r2SCAN predicts that Sc5Sn2As [I4/mcm] has an occupation n_4s per As atom of 1.7, a centre of gravity of the occupied As 4s states with respect to the Fermi energy of -11.30 eV, an occupation n_4p per As atom of 4.1 and a centre of gravity of the occupied As 4p states with respect to the Fermi energy of -3.35 eV.

r2SCAN gives AlGa2La [C2/m, monoclinic] an occupation n_4p per Ga atom of 2.2, a centre of gravity of the occupied Ga 4p states with respect to the Fermi energy of -3.06 eV, an occupation n_3p per Al atom of 1.9 and a centre of gravity of the occupied Al 3p states with respect to the Fermi energy of -3.56 eV.

r2SCAN gives HfSn4Ti6 [R-3m, rhombohedral] an occupation n_5p per Sn atom of 3.2 and a centre of gravity of the occupied Sn 5p states with respect to the Fermi energy of -3.01 eV.

r2SCAN+rVV10 predicts that C10H8Br2Fe [P21] has an occupation n_3d per Fe atom of 6.7, a VBM-referenced center of mass of the occupied Fe 3d partial DOS of -0.64 eV, an occupation n_2p per C atom of 3.1, an occupation n_1s per H atom of 0.7, a VBM-referenced center of mass of the occupied H 1s partial DOS of -7.02 eV and an occupation n_4p per Br atom of 5.1.

r2SCAN+U gives CrFe5O24P6 [R3, rhombohedral] an occupation n_3d per Fe atom of 5.6, a VBM-referenced center of mass of the occupied Fe 3d partial DOS of -6.51 eV, an occupation n_3d per Cr atom of 4.0, a VBM-referenced center of mass of the occupied Cr 3d partial DOS of -2.21 eV, an occupation n_3p per P atom of 1.0 and a VBM-referenced center of mass of the occupied P 3p partial DOS of -5.72 eV.

r2SCAN predicts that RhPtGaAl [P4mm] has an occupation n_4p per Ga atom of 2.1, a centre of gravity of the occupied Ga 4p states with respect to the Fermi energy of -5.13 eV, an occupation n_3p per Al atom of 2.1 and a centre of gravity of the occupied Al 3p states with respect to the Fermi energy of -5.14 eV.

r2SCAN gives La2SbO2 [I4/mmm] an occupation n_5d per La atom of 1.4, a centre of gravity of the occupied La 5d states with respect to the Fermi energy of -3.73 eV, an occupation n_4f per La atom of 0.2, a centre of gravity of the occupied La 4f states with respect to the Fermi energy of -3.09 eV, an occupation n_5s per Sb atom of 1.7 and a centre of gravity of the occupied Sb 5s states with respect to the Fermi energy of -8.46 eV.

r2SCAN gives ErRh3B [Pm-3m] an occupation n_5d per Er atom of 1.9, a centre of gravity of the occupied Er 5d states with respect to the Fermi energy of -2.69 eV, an occupation n_4d per Rh atom of 8.3, a centre of gravity of the occupied Rh 4d states with respect to the Fermi energy of -2.61 eV, an occupation n_2p per B atom of 2.4 and a centre of gravity of the occupied B 2p states with respect to the Fermi energy of -4.43 eV.

r2SCAN gives YAlGe [Cmcm] an occupation n_4d per Y atom of 2.2, a centre of gravity of the occupied Y 4d states with respect to the Fermi energy of -2.36 eV, an occupation n_3p per Al atom of 2.0, a centre of gravity of the occupied Al 3p states with respect to the Fermi energy of -3.91 eV, an occupation n_4s per Ge atom of 1.3 and a centre of gravity of the occupied Ge 4s states with respect to the Fermi energy of -8.77 eV.

r2SCAN gives Bi3LaO12Ti3 [Pc, monoclinic] an occupation n_6p per Bi atom of 1.3, a VBM-referenced center of mass of the occupied Bi 6p partial DOS of -3.53 eV, an occupation n_3d per Ti atom of 2.0, a VBM-referenced center of mass of the occupied Ti 3d partial DOS of -3.10 eV, an occupation n_2p per O atom of 4.9 and a VBM-referenced center of mass of the occupied O 2p partial DOS of -2.33 eV.

r2SCAN+U+rVV10 predicts that Br5Cl2K3Mn2 [I4/mmm, tetragonal] has an occupation n_3p per Cl atom of 5.7 and a VBM-referenced center of mass of the occupied Cl 3p partial DOS of -1.69 eV.

r2SCAN gives Al4GaLa2Pd3 [P-4m2, tetragonal] an occupation n_4s per Ga atom of 1.0, a centre of gravity of the occupied Ga 4s states with respect to the Fermi energy of -6.76 eV, an occupation n_4p per Ga atom of 2.3, a centre of gravity of the occupied Ga 4p states with respect to the Fermi energy of -3.05 eV, an occupation n_3p per Al atom of 2.1 and a centre of gravity of the occupied Al 3p states with respect to the Fermi energy of -2.65 eV.

r2SCAN+rVV10 gives C24H30CdN4O10S2 [C2, monoclinic] an occupation n_2p per N atom of 4.0, a VBM-referenced center of mass of the occupied N 2p partial DOS of -5.06 eV, an occupation n_1s per H atom of 0.7, a VBM-referenced center of mass of the occupied H 1s partial DOS of -5.23 eV, an occupation n_4d per Cd atom of 10 and a VBM-referenced center of mass of the occupied Cd 4d partial DOS of -6.24 eV.

r2SCAN predicts that CuMnS4Zn2 [I-42m, tetragonal] has an occupation n_3p per S atom of 5.1 and a centre of gravity of the occupied S 3p states with respect to the Fermi energy of -3.31 eV.

r2SCAN predicts that ScMgAgAl [F-43m] has an occupation n_3d per Sc atom of 2.1, a centre of gravity of the occupied Sc 3d states with respect to the Fermi energy of -1.85 eV, an occupation n_4d per Ag atom of 9.8, a centre of gravity of the occupied Ag 4d states with respect to the Fermi energy of -5.46 eV, an occupation n_3p per Al atom of 3.1 and a centre of gravity of the occupied Al 3p states with respect to the Fermi energy of -2.50 eV.

r2SCAN gives AmO6OsRa2 [Fm-3m, cubic] an occupation n_6d per Am atom of 1.5, a centre of gravity of the occupied Am 6d states with respect to the Fermi energy of -5.05 eV, an occupation n_5f per Am atom of 6.2, a centre of gravity of the occupied Am 5f states with respect to the Fermi energy of -1.14 eV, an occupation n_5d per Os atom of 5.4 and a centre of gravity of the occupied Os 5d states with respect to the Fermi energy of -4.66 eV.